| Compound | Space group | System | Method | Maximum power factor divided by relaxation time at 300 K [×10¹⁰ W/(m K² s)] | Maximum power factor divided by relaxation time at 600 K [×10¹⁰ W/(m K² s)] | Maximum power factor divided by relaxation time at 900 K [×10¹⁰ W/(m K² s)] |
|---|---|---|---|---|---|---|
| monoclinic MoO$_{3}$ | Pc | free holes | HSE06 + SOC | 30 | 61 | 78 |
| orthorhombic LiMgO$_{4}$V | Cmcm | free holes | r²SCAN + SOC | 12 | 33 | 47 |